First-principles data

V_Si near the SiO₂/Si(001) interface, model 3, 2.1 Å from interface 1 into the Si, bonded to 4 Si atoms | r²SCAN (remark: one site in one model; shallow levels aren't counted; the defect moves or rebonds away from this site; includes a wider rearrangement of the stack; its rebonding leaves an atom further out short of a bond) | stable charge with the Fermi level at the VBM of Si: 1 e | stable charge with the Fermi level at the CBM of Si: -1 e